DFT results

BiInSb2Se6 (Cm), two-dimensional (2D) nanosheet, 2-layer stack by rVV10 (remark: doubtful) -> hole mass (harmonic mean over directions) 0.779 m_e
CaSc2O4 (I41/amd), sulfur-on-oxygen substitution (S_O), sublattice concentration 1/16 by MACE-MPA-0+D3(BJ) (machine-learned potential) -> substitution energy 3.4 eV
Ti10Ge3Si3 (Amm2), neutral germanium-on-titanium antisite (Ge_Ti) (next to 3 Ge, 3 Si and 2 Ti), 32-atom simulation cell by r2SCAN+SOC -> density of states within about 0.4 eV of the Fermi level 0.673 states/eV per atom
LiBa2AgP2 (P-6m2), (11-20) slab, 11.1 Å thin film by N12 -> electron affinity 2.3 eV
rock-salt YSe (Fm-3m), (001) surface, 5.7 Å film by DFT-LDA -> density of states within about 0.2 eV of the Fermi level 0.417 states/eV per atom
CrTiHfN3 (P3m1), neutral chromium vacancy (V_Cr), 24-atom simulation cell by MN15-L (remark: not the ground state; doubtful) -> density of states within about 0.4 eV of the Fermi level 0.304 states/eV per atom, spin polarisation near the Fermi level 2.53 %, net spin moment of the cell 5.693 μB, largest spin moment on one atom 2.858 μB
Ir4Co6AgRh (Fmm2) by GAM -> net magnetic moment 1.1 μB/atom
CrRu2 (Pnma), (1 0 0) slab, 5.1 Å thin film by r2SCAN+rVV10 (remark: doubtful: it includes the strain energy of another functional's geometry) -> surface energy 3.3 J/m2
MgRu2B2 (P4/mbm), cobalt-on-ruthenium substitution (Co_Ru), sublattice concentration 1/12 by r2SCAN+rVV10 -> density of states within about 0.4 eV of the Fermi level 0.347 states/eV per atom
D03 Mn3Si, silver-on-manganese substitution (Ag_Mn) (next to 4 Mn and 4 Si), sublattice concentration 1/24 by r2SCAN meta-GGA (remark: doubtful: the cell isn't fully relaxed) -> density of states within about 0.4 eV of the Fermi level 0.551 states/eV per atom, spin polarisation near the Fermi level 77.57 %, net spin moment of the cell 8 μB, largest spin moment on one atom 3.311 μB
AgZn2AlSe4 (I-42m), (1 0 0) slab, 14.4 Å thin film by HSE06 hybrid DFT -> calculated band gap 1.8 eV
YPt2In (P21/m) by DFT (PBEsol) (remark: doubtful) -> density of states within about 0.2 eV of the Fermi level 0.516 states/eV per atom
Au2InSn, slab cut parallel to the (100) plane, approximately 8 Å in thickness, {11-20}-oriented with respect to the parent hexagonal axes by HSE06 hybrid DFT (remark: doubtful) -> density of states within about 0.2 eV of the Fermi level 0.380 states/eV per atom
BaBAsO5 (P3121), neutral B interstitial, 24-atom cell, from the pure elements by revTPSS (remark: doubtful: it includes the strain energy of another functional's geometry) -> formation energy -0.2 eV
antiperovskite Sr3SnO (Pm-3m) by SevenNet-l3i5 (machine-learned potential) -> volume 28 Å³/atom
CrIrAl2 (Fm-3m) by PET-OMat-S (machine-learned potential) -> volume 14 Å³/atom